First-principles data

Q: What does HSE06 on r2SCAN+rVV10 geometries give for ML SnSe2 atop polar ML CuInP2Se6 (√3×√3 on 1×1 cells, rotated by 30°, the polar layer strained to fit, as the polar layer's dipole switches from away from SnSe2 to toward it) (remark: not checked against measurements)?
A: The change in valence band offset (SnSe2 VBM minus polar-layer VBM) is -0.325 eV, the Δ[E_CBM(SnSe2) − E_CBM(polar layer)] is -0.261 eV and the Δ[⟨φ⟩(SnSe2 atoms) − ⟨φ⟩(polar-layer atoms)] is 0.334 V.

Task: estimate the HSE06 on r2SCAN+rVV10 geometries result for monolayer HfS2 on a polar monolayer of CuInP2S6 (√3×√3 on 1×1 cells, rotated by 30°, the polar layer strained to fit, as the polar layer's dipole switches from away from HfS2 to toward it) (remark: not checked against measurements).
Answer: change in valence band offset (HfS2 VBM minus polar-layer VBM) -0.601 eV, Δ[E_CBM(HfS2) − E_CBM(polar layer)] -0.639 eV and Δ[⟨φ⟩(HfS2 atoms) − ⟨φ⟩(polar-layer atoms)] 0.628 V